DFT results

| crystal | space group | case | method | remark | result |
|---|---|---|---|---|---|
| wurtzite ZnO | P63mc | Cu on Zn's site | HSE06 hybrid DFT | this method missed its lab check | highest stable defect charge state 1 e; lowest value of q among the stable charge states 0.00 e |
| C | Fd-3m | interstitial Mn | r2SCAN with HSE06 band edges | a lower state may be missing | highest stable defect charge state 1 e |
| GeSi3 | P-4m2 | vanadium (V, which isn't a vacancy) on Ge's site, an ordered alloy | r2SCAN with HSE06 band edges | this method missed its lab check | highest stable defect charge state 0.00 e; lowest value of q among the stable charge states -1 e |
| InAl₇N₈ | Cm | cobalt atom occupying an aluminum lattice site, chemically ordered alloy, 4b site, 4 N neighbors, mean bond length 1.89 Å | r2SCAN with HSE06 band edges | this method missed its lab check | highest stable defect charge state 2 e; lowest value of q among the stable charge states -1 e |
| HfZrO₄ (hafnium zirconate) | Cmmm | arsenic interstitial | HSE06 hybrid DFT | a lower state may be missing; this method missed its lab check | highest stable defect charge state 5 e |
| rutile SnO2 | P42/mnm | Mn on Sn's site | DD-RSH-CAM | the carriers may be the host's own; a charge may not be stable; this method missed its lab check | highest stable defect charge state 2 e |
| In₄AsP₃ | P4̄3m | titanium interstitial, ordered alloy | r2SCAN+rVV10 with HSE06 band edges | a lower state may be missing; a charge may not be stable; a further charge may be stable | highest stable defect charge state 4 e |
| In₃AlAs₄ | P4̄3m | chromium interstitial, ordered alloy | DD-RSH-CAM | a lower state may be missing; a charge may not be stable; a further charge may be stable; this method missed its lab check | highest stable defect charge state 2 e |
| zinc-blende InP | F-43m | interstitial W | r2SCAN+rVV10 with HSE06 band edges | a lower state may be missing; a charge may not be stable; a further charge may be stable | highest stable defect charge state 4 e |
| tellurium-I | - | fluorine interstitial | HSE06 hybrid DFT | a lower state may be missing; this method missed its lab check | highest stable defect charge state 1 e; lowest value of q among the stable charge states -1 e |
| wurtzite beryllia | P6₃mc | molybdenum atom occupying a beryllium lattice site | DD-RSH-CAM | a further charge may be stable; the carriers may be the host's own; a charge may not be stable | highest stable defect charge state 4 e |
| Ge4Se3S | P-1 | As on Ge's site, an ordered alloy, on the 2i site with 1 S + 2 Se neighbours at a mean 2.53 Å | r2SCAN+rVV10 with HSE06 band edges | this method missed its lab check | highest stable defect charge state 1 e; lowest value of q among the stable charge states -1 e |
| AlSb (aluminium antimonide) | - | titanium atom occupying an aluminum lattice site | DD-RSH-CAM | this method missed its lab check | highest stable defect charge state 0.00 e; lowest value of q among the stable charge states -1 e |
| vacancy of W beside O on Se's site in free-standing monolayer 2H-WSe2 | - | - | HSE06 hybrid DFT | a charge is only barely stable | most positive thermodynamically stable charge 1 e; smallest stable q (signed) -2 e |
| ferroelectric LN | R3c | gallium atom occupying a niobium lattice site | r2SCAN with HSE06 band edges | a charge may not be stable; the carriers may be the host's own; a further charge may be stable | highest stable defect charge state 4 e |
| diamond-cubic Ge | Fd-3m | Ag on Ge's site | DD-RSH-CAM | a charge may not be stable; a further charge may be stable; this method missed its lab check | highest stable defect charge state 1 e; lowest value of q among the stable charge states -2 e |
| magnesium aluminum oxide spinel | Fd3̄m | molybdenum atom occupying a magnesium lattice site | HSE06 hybrid DFT | - | highest stable defect charge state 4 e |
| Dy2O3 | Ia-3 | Cl on O's site | DD-RSH-CAM | a lower state may be missing; a further charge may be stable; this method missed its lab check | highest stable defect charge state 1 e; lowest value of q among the stable charge states -1 e |
| rhombohedral BaTiO3 | R3m | interstitial Ar | DD-RSH-CAM | the carriers may be the host's own; a lower state may be missing; a charge may not be stable; this method missed its lab check | highest stable defect charge state 4 e |
| Sn on Se's site in free-standing monolayer 1T-SnSe2 | - | - | HSE06 hybrid DFT | - | most positive thermodynamically stable charge 2 e; smallest stable q (signed) 0.00 e |
| anatase titania | I4₁/amd | phosphorus interstitial | r2SCAN with HSE06 band edges | a lower state may be missing; a further charge may be stable | highest stable defect charge state 5 e; lowest value of q among the stable charge states 3 e |
| InAs (indium(III) arsenide) | - | hafnium atom occupying an indium lattice site | HSE06 hybrid DFT | a further charge may be stable; this method missed its lab check | highest stable defect charge state 1 e; lowest value of q among the stable charge states 0.00 e |
| rhombohedral aluminum trifluoride | - | chromium atom occupying an aluminum lattice site | HSE06 hybrid DFT | this method missed its lab check | highest stable defect charge state 1 e; lowest value of q among the stable charge states -1 e |
| 4H-carborundum | P6₃mc | copper interstitial | r2SCAN with HSE06 band edges | a lower state may be missing | highest stable defect charge state 1 e; lowest value of q among the stable charge states 0.00 e |
| sapphire (aluminium oxide) | - | tin atom occupying an aluminum lattice site | DD-RSH-CAM | this method missed its lab check | highest stable defect charge state 1 e; lowest value of q among the stable charge states -1 e |
| α-germanium monotelluride | - | tantalum atom occupying a germanium lattice site | DD-RSH-CAM | a charge may not be stable; a further charge may be stable; this method missed its lab check | highest stable defect charge state 3 e |
| hexagonal cadmium(II) selenide | - | nitrogen atom occupying a selenium lattice site | r2SCAN+rVV10 with HSE06 band edges | a further charge may be stable; this method missed its lab check | highest stable defect charge state 0.00 e; lowest value of q among the stable charge states -1 e |
| MgO (magnesia) | - | nickel atom occupying a magnesium lattice site | HSE06 hybrid DFT | a further charge may be stable; this method missed its lab check | highest stable defect charge state 2 e; lowest value of q among the stable charge states -1 e |
| rhombohedral antimony tritelluride | - | tantalum atom occupying an antimony lattice site | HSE06 hybrid DFT | a further charge may be stable; a charge may not be stable; this method missed its lab check | highest stable defect charge state 2 e |
| baddeleyite (zirconium oxide) | - | tungsten interstitial | DD-RSH-CAM | a lower state may be missing; a further charge may be stable; this method missed its lab check | highest stable defect charge state 6 e; lowest value of q among the stable charge states 0.00 e |
| AlAs (aluminium arsenide) | - | palladium atom occupying an aluminum lattice site | r2SCAN with HSE06 band edges | - | highest stable defect charge state 1 e |
| zinc-blende boron monophosphide | F4̄3m | tantalum atom occupying a boron lattice site | DD-RSH-CAM | - | highest stable defect charge state 2 e; lowest value of q among the stable charge states 0.00 e |